Calculated properties

[DFT-r2SCAN] orthorhombic Ti3C2N (space group Immm): median phonon energy weighted by contribution to the resistivity at 77 K = 26 meV
[DFT-r2SCAN] rhombohedral Hf2PSe2 (space group R-3m): median phonon energy weighted by contribution to the resistivity at 77 K = 9.8 meV
[PBEsol + spin-orbit coupling] cubic molybdenum antimonide (space group Im-3m): median phonon energy weighted by contribution to the resistivity at 77 K = 13 meV
[DFT-r2SCAN] Sc5Bi4Se (space group I4/mmm): median phonon energy weighted by contribution to the resistivity at 77 K = 8.4 meV
[DFT-r2SCAN] tetragonal Y4Ru3Zn (space group P4/mmm): median phonon energy weighted by contribution to the resistivity at 77 K = 12 meV
[DFT-r2SCAN] Ta4Nb4Ru (space group I4/mmm): median phonon energy weighted by contribution to the resistivity at 77 K = 15 meV
[DFT-r2SCAN] TiAsTe (space group Immm): median phonon energy weighted by contribution to the resistivity at 77 K = 15 meV
[DFT-r2SCAN] Ga2Ti5N3 (space group R-3m): median phonon energy weighted by contribution to the resistivity at 77 K = 21 meV
[PBEsol + spin-orbit coupling] tetragonal LaAu2Si2 (space group I4/mmm): median phonon energy weighted by contribution to the resistivity at 77 K = 8.1 meV
[DFT-r2SCAN] tetragonal La2Pd2In (space group P4/mbm): median phonon energy weighted by contribution to the resistivity at 77 K = 8.4 meV
[DFT-r2SCAN] antiperovskite La3AlN (space group Pm-3m): median phonon energy weighted by contribution to the resistivity at 77 K = 11 meV
[PBEsol + spin-orbit coupling] tetragonal Pd5HgAs (space group P4/mmm): median phonon energy weighted by contribution to the resistivity at 77 K = 12 meV
[DFT-r2SCAN] Y2HfN3 (space group Immm): median phonon energy weighted by contribution to the resistivity at 77 K = 15 meV
[PBEsol + spin-orbit coupling] hexagonal Pt2Sn3 (space group P63/mmc): median phonon energy weighted by contribution to the resistivity at 77 K = 7.8 meV
[DFT-r2SCAN] LaPtAuGa2 (space group P4/nmm): median phonon energy weighted by contribution to the resistivity at 77 K = 6.6 meV
[DFT-r2SCAN] LuNi2Ge2 (space group I4/mmm): median phonon energy weighted by contribution to the resistivity at 77 K = 9.7 meV
[DFT-r2SCAN] Pt2Ge (space group I4/mmm): median phonon energy weighted by contribution to the resistivity at 77 K = 7.3 meV
[DFT-r2SCAN] monoclinic Sc4Se3S2 (space group C2/m): median phonon energy weighted by contribution to the resistivity at 77 K = 17 meV
[PBEsol + spin-orbit coupling] moncheite (platinum ditelluride): median phonon energy weighted by contribution to the resistivity at 77 K = 13 meV
[PBEsol + spin-orbit coupling] monoclinic Ta2Te3 (space group C2/m): median phonon energy weighted by contribution to the resistivity at 77 K = 9.9 meV
[DFT-r2SCAN] B2 IrAl: median phonon energy weighted by contribution to the resistivity at 77 K = 14 meV
[PBEsol + spin-orbit coupling] rhombohedral PtTe (space group R-3m): median phonon energy weighted by contribution to the resistivity at 77 K = 8.0 meV
[PBEsol + spin-orbit coupling] tetragonal ThNi2B2C (space group I4/mmm): median phonon energy weighted by contribution to the resistivity at 77 K = 14 meV